DFT results

At the r²SCAN+rVV10 level, the etch step Cl2(g) → Cl (held as an anion, near the surface but with no covalent bond to it) + Cl (on its neighbour Si and a further Ge), with the surface's Si-Ge parted (the first reaction of Cl2 near the Si-Si back bond of (*Ge)(*Si)SiCl2; once the site has reacted with 1 Cl2) on Si0.5Ge0.5(100)-(2×1), with one Cl on each dimer atom (1.22 nm² cell) (remark: includes the strain of a crowded layer; one random arrangement of the alloy) shows a Cl-Cl interatomic distance at the saddle point, a bond the reaction breaks of 2.13 Å and a lower bound on the imaginary frequency of the transition state of 73 cm-1.
At the r²SCAN+rVV10 level, the etch step Cl2(g) → Cl (on a further Si) + Cl (on a further Si), with the surface's Si-Si and Si-Si parted, and Si-H formed (the first reaction of Cl2 near the Ge-Si back bond of (*Si)GeCl3) on Si(111) covered by 1 ML H (one per top Si atom) (1.15 nm² cell) shows a Cl-Cl interatomic distance at the saddle point, a bond the reaction breaks of 2.45 Å and a lower bound on the imaginary frequency of the transition state of 297 cm-1.